Simulation summary

Crystal  Symmetry  Method  Remark  Energy of the lowest plasmon for the best-conducting or the mean polarisation [eV]
Fe4Ni5  I4/mmm  r2SCAN, for the best-conducting or the mean polarisation  -  11.84
ScV2Al4  I4/mmm  r2SCAN, for the best-conducting or the mean polarisation  above a zero of ε1 at 0.59 eV that is too damped to count  16.26